RbHg4Bi3 [P4/mmm] by DFT-LDA => enthalpy of formation -0.09 eV atom⁻¹
CoCr4Zr [P4/mmm] by GGA-PBEsol (remark: doubtful) => enthalpy of formation 0.19 eV atom⁻¹
Sn2V [Fddd] by SCAN+rVV10 (remark: doubtful: it includes the strain energy of another functional's geometry) => enthalpy of formation -0.10 eV atom⁻¹
Br2IRb [R-3m] by HSE06 hybrid DFT => enthalpy of formation -1.09 eV atom⁻¹
IrCu4 [Immm] by r2SCAN meta-GGA (remark: doubtful: it includes the strain energy of another functional's geometry) => enthalpy of formation 0.10 eV atom⁻¹
Ba2GeO6Pb [P4/mmm] by r2SCAN meta-GGA => enthalpy of formation -2.14 eV atom⁻¹
CoNiS3 [R-3] by optB88-vdW => enthalpy of formation -0.53 eV atom⁻¹
FeLi2Ni [P4mm] by PET-OMat-S (machine-learned potential) => enthalpy of formation 0.10 eV atom⁻¹
V5WRu4 [P4/mmm] by r2SCAN meta-GGA => enthalpy of formation -0.28 eV atom⁻¹
Li2VF6 [P-31m] by GGA-PBEsol => enthalpy of formation -2.93 eV atom⁻¹
AgF12Sb2 [P-1] by r²SCAN+D3(BJ)-ATM+SOC (remark: doubtful: it includes the strain energy of another functional's geometry) => enthalpy of formation -2.21 eV atom⁻¹
SrCu2GeS4 [I-42m] by GGA-PBEsol => enthalpy of formation -0.80 eV atom⁻¹
Ta3W2CN4 [P3m1] by GGA-PBEsol => enthalpy of formation -0.88 eV atom⁻¹
Ni12Si7Ta2 [P-3] by mBEEF (remark: doubtful: it includes the strain energy of another functional's geometry) => enthalpy of formation -0.48 eV atom⁻¹
Mg3S2Se [Cc] by DFT-LDA => enthalpy of formation -1.44 eV atom⁻¹
AsB4N2P [Cm] by r2SCAN meta-GGA => enthalpy of formation -0.18 eV atom⁻¹